Computed values

compound  space group  theory  average spin moment ms per Cr site including the moments it induces [Bohr magnetons]
SnCrBa2O6  I4/mmm  r²SCAN+U  2